Calculations on Co(acac)2 adsorbed on α-cristobalite SiO2(101) with 4.9 single silanols per nm² (coverage 0.61 per nm², intact) with r2SCAN+rVV10 (remark: this method missed its lab check) yield an adsorption energy (negative if bound) of -1.30 eV.

Calculations on a pair made of a B-for-Ga substitution and a vacant N site (B_Ga–Va_N) in GaN (charge +1, atom: B with 3 N at 1.53 Å, part of the defect) with HSE06 ΔSCF on r2SCAN geometries (remark: such values missed their lab check, which had only other elements) yield a ΔE_B(B 1s) relative to B_Ga (q = 0) of 0.45 eV.

With rev-vdW-DF2//r2SCAN+rVV10, we obtain for the reaction Ru(tmm)(CO)3 → C7H5O3Ru* + H* (by C-H scission; Ru(tmm)(CO)3 = tricarbonyl(trimethylenemethane)ruthenium) at a full inhibitor layer of aniline (bound by aniline → C6H6N* + ½ H2; 2.0 per nm²) on bare tungsten(110) (1.48 nm² cell) (remark: not checked against measurements; no path to this product was searched) an energy of the adsorbed products relative to the separated reactants of -1.97 eV.

With B2GP-PLYP-D3(BJ)//ωB97X-D3(BJ), we obtain for the gas-phase dissociative ionization e⁻ + Ni(CO)2(py) → Ni(CO)2⁺ + pyridine + 2 e⁻ (py: pyridine) (remark: not checked against measurements; the double hybrid and the other functionals disagree) a thermochemical threshold at 0 K of 10.44 eV.

With r2SCAN+rVV10, we obtain for OH-covered bixbyite-type In2O3(111) with 3.4 nm⁻² bridge-bonded OH, after one-for-one Br-for-OH exchange of 1.1 OH nm⁻² (1.78 nm² cell) a Q_Bader (mean, before modification) of surface In that ends up bonded to 1 added Br of 1.97 e, a post-modification mean Bader charge of surface In bound to 1 added Br of 1.91 e, a mean In–O back-bond length before modification, for back bonds that stay intact, surface In bonded to 1 of the added Br of 2.204 angstrom and a mean d(In–O) of intact back bonds, post-modification, surface In with 1 added Br of 2.186 angstrom.

Calculations on H segregated to the Σ7 (21-30)[0001] symmetric tilt GB in hexagonal close-packed Ru (interstitial, 3.28 solute atoms per nm²) with LAK + Landauer transport (remark: the same calculation in r2SCAN missed its lab check on pure metals' clean boundaries) yield a Δγ_GB (specific resistance change from the clean GB) of 0.015 fΩ m², a specific resistance of 0.595 fΩ m², an average reflection probability R of 46.6 % and a G/A (Landauer) of 0.7830 ×10¹⁵ S/m².

Calculations on S in an interstitial position (S_i) in Al (space group Fm-3m) with LAK + defect scattering theory yield a specific residual resistivity (dilute limit) of 4.81 μΩ cm per at.%.

Calculations on an I atom (bonded to Si) of intact adsorbed SiH2I2 on Ir(111) with one fcc-bound O atom per four top-layer Ir atoms (2×2 periodicity) (coverage 0.98 per nm²) with RPBE ΔSCF on r2SCAN+rVV10 geometries (remark: not checked against measurements; at best metastable, as a reacted form is lower; a charge-transfer final state, so the main line may lie higher) yield an I 3d5/2 BE shift (after adding the work function of the surface without adsorbates, reference: I attached to Si in SiH2I2 vapor) of -2.55 eV.

Calculations on MoO2Cl2 adsorbed on a full inhibitor layer of hexanethiol (bound by HexSH + OH* → C6H13S* + H2O; 4.5 per nm²) on a-Al2O3 (7.2 OH/nm²) (1.11 nm² cell) with transition-state theory on HSE06-D3(BJ)//r2SCAN+rVV10 (remark: not checked against measurements; one patch of a glass that a learned potential made; the slab has a lower form; with estimated vibrations) yield a log10 of the rate coefficient for molecular desorption in s⁻¹ at 250 °C of 11.5 and a log10 of the rate coefficient for molecular desorption in s⁻¹ at 400 °C of 12.8.

Calculations on SiF4 on 1 ML H-capped Si(111) (one H atop each top Si) (coverage 0.87 per nm², intact) with r2SCAN+rVV10 yield a surface deformation energy of 0.00 eV, an adsorbate preparation energy of 0.00 eV, an interaction term of the adsorption energy, with adsorbate and surface in their deformed geometries of -0.17 eV, a nonlocal dispersion component of E_ads of -0.13 eV, a ΔZPE_ads of 0.01 eV and a maximum adsorbate vibrational wavenumber (harmonic approximation) of 1023 1/cm.

Calculations on the reaction CF3* → CF2* + F* on Rh(111) with rev-vdW-DF2 (remark: this method missed its lab check) yield an activation energy (E_a) relative to the adsorbed reactant state of 0.35 eV.

Calculations on amorphous indium gallium zinc oxide (In:Ga:Zn = 10:1:1 in atomic ratio) with interstitial hydrogen (charge -1, with H bonded to In at 1.98 Å, In at 2.01 Å, and 2.44 Å from the nearest O) with r²SCAN (remark: a learned potential made the glass; this method's wavenumbers just missed their lab check) yield a highest H vibrational frequency in the harmonic approximation of 1231 1/cm and a Bader charge of the hydrogen atom of -0.48 e.

Calculations on the gas-phase dissociative electron attachment e⁻ + GeH2Me2 → GeHMe2⁻ + H with r2SCAN-D4//ωB97X-D3(BJ) (remark: not checked against measurements) yield a thermochemical threshold at 0 K of 2.30 eV.

With ωB97M-V/SMD//B3LYP-D4 with no outer waters, we obtain for the aqueous conversion of [VF(OH)(H2O)4]⁺ (octahedral, triplet) to [VF(OH)(H2O)3]⁺ (trigonal bipyramidal, triplet) (balanced by liquid water) (remark: not checked against measurements) a standard Gibbs energy change at 25 °C of 20.5 kJ/mol.

Calculations on HfCl4 adsorbed on a full inhibitor layer of ethanol (bound by EtOH + OH* → C2H5O* + H2O; 5.9 per nm²), less one molecule per cell, on a-HfO2 (6.7 OH/nm²) (1.19 nm² cell) with transition-state theory on optB88-vdW//r2SCAN+rVV10 (remark: not checked against measurements; it binds more strongly between the inhibitors; one patch of a glass that a learned potential made; rates may be too high at low temperature; with estimated vibrations) yield an Arrhenius desorption activation energy of the intact molecule at 250 °C of 0.66 eV, a log10 of the rate coefficient for molecular desorption in s⁻¹ at 150 °C of 8.6, a log10 of the rate coefficient for molecular desorption in s⁻¹ at 250 °C of 10.1 and a log10 of the rate coefficient for molecular desorption in s⁻¹ at 350 °C of 11.1.

Calculations on an O vacancy near the interface of monoclinic HfO2(001) on amorphous SiO2 (3.4 Å into the amorphous SiO2 from interface 1, at a site bonded to 2 Si) with HISS (remark: one site in one model; the same calculation in HSE06 missed its lab check) yield a height of the +2/0 charge-state transition level above the valence band maximum of monoclinic HfO2 of 2.98 eV.